DFT results

crystal & symmetry & method & formation energy [eV atom⁻¹] \\
\hline
monoclinic Sn2Zn2P3Sb & C2 & r²SCAN & -0.20 \\
monoclinic HfTi2S4Se2 & Cm & rev-vdW-DF2 & -1.44 \\
cubic SnAlV6 & Pm-3 & PBEsol & -0.12 \\
Ba2GaSb2 & Cmc21 & PET-MAD-S 1.6 (machine-learned potential) & -0.96 \\